Calculated properties

At the r2SCAN meta-GGA level, CrRh6Cu (P4/mmm, #123) (remark: metallic, and in good metals electrons carry most of the heat) shows a B/G ratio of 1.93, a speed of longitudinal sound waves of 5.99 km/s, a transverse wave speed c_T of 3.32 km/s, an average sound speed v_avg of 3.70 km/s, a θ_D of 463 K and a glass limit of κ_lat of 1.2 W/(m K).
According to r2SCAN+rVV10, BaAg2HfS4 (I222, #23) has a conduction-band effective mass of 0.78 m_e.
According to r2SCAN+rVV10 shifted to the HSE06 gap, PuHBrCl (R3m, #160) has a refractive index n (λ → ∞) of 1.97, an electronic contribution to the dielectric constant of 3.87, a refractive index at 589 nm of 2.01, a birefringence in the long-wavelength limit of 0.109, an optical birefringence at 589 nm of 0.137 and an Abbe number (ν_d) of 25.
At the r2SCAN meta-GGA level, SmNbO4 (C2/c) shows a principal EFG component V_zz at the Nb site of -10.3 ×10²¹ V/m², an EFG asymmetry parameter η at the Nb site of 0.37, a modulus of the niobium nuclear quadrupole coupling e²Qq/h of 79.7 MHz and a highest ν_NQR(Nb) of 13.1 MHz.
According to r2SCAN meta-GGA, Y3IrPtAl2Sn2 (Amm2, #38) has an ω_p of 3.10 eV, a v_F,rms of 4.51 ×10⁵ m/s, a ρλ of 24.7 ×10⁻¹⁶ Ω m², a minimum plasma energy ħω_p of 2.71 eV, a maximum plasma energy ħω_p of 3.56 eV and a best-axis ρλ of 18.3 ×10⁻¹⁶ Ω m².
According to r2SCAN meta-GGA, SrScIn2 (Pmma) has an average Bader charge of Sr of 1.24 e, an average Bader charge of Sc of 1.37 e and an average Bader charge of In of -1.30 e.
At the r2SCAN meta-GGA level, Mg3ZnN (Pm-3m, #221) shows a mean atomic volume of 15.3 Å^3/atom.
At the r2SCAN meta-GGA level, CaLaNiRh (Amm2, #38) shows a calcium 3d density of states at the Fermi energy per eV per calcium atom of 0.12, a lanthanum 5d density of states at the Fermi energy per eV per lanthanum atom of 0.21, a lanthanum 4f density of states at the Fermi energy per eV per lanthanum atom of 0.025, a nickel 3d density of states at the Fermi energy per eV per nickel atom of 0.26 and a rhodium 4d density of states at the Fermi energy per eV per rhodium atom of 0.17.
At the r2SCAN+U level, CsRb2Mo3F12 (R-3m, #166) shows a saturation magnetic polarisation J_s of 0.31 T.
According to r2SCAN meta-GGA, Ti2FePd (P4/mmm, #123) has an unscreened free-electron (Drude) plasma energy of 4.20 eV, an unscreened plasma energy (minimum over polarisation directions) of 2.56 eV, a lowest plasmon energy of 12.18 eV, a solar absorptance α_s (opaque) of 41 %, a fraction of daylight transmitted by a 10-nm-thick film of 26 % and a spectral width of the hyperbolic regime of 0.00 eV.
At the r2SCAN meta-GGA level, CrZn7 (Fm-3m, #225) shows a Bader volume averaged over Cr sites of 12.7 Å³ and a Bader volume averaged over Zn sites of 14.3 Å³.
According to r2SCAN meta-GGA, CaY2Rh9 (R-3m, #166) has an interband part of Im ε(ω) at a photon energy of 0.5 eV of 99, an interband part of Im ε(ω) at a photon energy of 0.75 eV of 71, an interband part of Im ε(ω) at a photon energy of 1 eV of 55, an interband part of Im ε(ω) at a photon energy of 1.25 eV of 47, an interband part of Im ε(ω) at a photon energy of 1.5 eV of 40 and an interband part of Im ε(ω) at a photon energy of 2 eV of 27.